r2SCAN on HSE06 geometries run on 4H-SiC in P6₃mc, Si vacancy complexed with a Cl atom occupying a C lattice site (V_Si–Cl_C), 4H polytype, charge 0, spin 1/2, on the hexagonal site of C and the quasi-cubic site of Si, about C1 symmetry, nucleus: C with 4 Si at 1.88 to 1.90 Å, 2.91 Å from the atom with the most spin (remark: in a test radical the isotropic part was over 25% off the all-electron value) finished: isotropic HFCC for ¹³C = 19.0 MHz, axial component b of the carbon-13 hyperfine tensor (A∥ = a + 2b) = 6.43 MHz